Simulation summary

- gaseous Ge(NEt2)4: PBE0-D3(BJ) d_Ge-N (central atom-ligand bond) 1.830 Å, IAO net atomic charge on the central germanium atom 1.30 e, Bader charge of the central Ge atom 2.22 e
- gaseous Ge(NMe2)3, name: tris(dimethylamido)germanium: ωB97X-D3(BJ) Ge–N interatomic distance (central atom to ligand) 1.852 Å, angle between two Ge–N bonds 106 °